HISS+SOC run on ScAu4 (I4/m) finished: mean density of states in a window of roughly ±0.4 eV centred on EF = 0.213 states/eV per atom
rMS-RPBEl run on BaSrPt (P3m1), neutral barium vacancy, cell size N_atoms = 27 finished: mean density of states in a window of roughly ±0.4 eV centred on EF = 0.519 states/eV per atom
r2SCAN meta-GGA run on MgZr2Pd9 (P4/mmm) finished: mean density of states in a window of roughly ±0.4 eV centred on EF = 0.474 states/eV per atom
GGA-PBEsol run on shandite-type Pd3Tl2S2, substitutional germanium impurity at the thallium site (8-fold site), 1 in every 8 substituted finished: mean density of states in a window of roughly ±0.4 eV centred on EF = 0.497 states/eV per atom